HSE06 ΔSCF on r²SCAN geometries run on fluorite CaF2, Na–H complex (Na_Ca–H_i), charge 0, atom: Na with 1 H at 2.18 Å and 8 F at 2.20 to 2.55 Å, part of the defect (remark: such values missed their lab check, which had only other elements) finished: Na 1s core-level binding energy shift relative to substitutional Na on the Ca site in charge state -1 = 0.70 eV
r²SCAN ΔSCF run on cuprite Cu2O, Na–vacancy complex (Na_Cu–V_Cu), charge -1, atom: Na with 4 O at 2.25 to 2.26 Å and 4 Cu at 2.82 to 2.83 Å, part of the defect (remark: such values missed their lab check, which had only other elements) finished: Na 1s core-level binding energy shift relative to substitutional Na on the Cu site in charge state 0 = -1.02 eV, initial-state component of the Na 1s XPS chemical shift, referenced to sodium substituting for copper in the 0 charge state = -1.21 eV, final-state contribution to the Na 1s core-level shift relative to Na on the Cu site in charge state 0 = 0.19 eV